Calculated properties

crystal; case; functional; remark; overall barrier including desorption (largest rise from any state to a later one) [eV]
am-SiO₂ with 4.1 F per nm² of surface; ligand transfer F* + Ga(NMe2)3 → NMe2* + GaF(NMe2)2, which hands NMe2 to a top Si atom (originally bonded to 3 O and 1 F), in-plane supercell area: 1.45 nm2; ωB97M-V//r2SCAN+rVV10; "r2SCAN+rVV10 missed its lab check on barriers; a lower path may exist; one patch of a glass that a learned potential made; other bonds change too; the saddle may be that of another motion; the surface is metastable, as it has a lower form"; 1.27